First-principles data

Task: estimate the RPBE on r²SCAN+rVV10 geometries result for a zero-bias MIM junction of FE Hf0.5Zr0.5O2(001) (Pca2_1) with W(110) on both sides (8 cation planes thick, ordered alloy, bcc W strained to fit the film, abrupt single-domain model, polarization counted from cubic fluorite, with Ti in place of all the outermost cations at its top interface) (remark: not checked against measurements; such voltages were far off in lab checks, mostly with the wrong sign).
Answer: built-in voltage (top electron barrier minus bottom, at zero displacement field) 0.06 V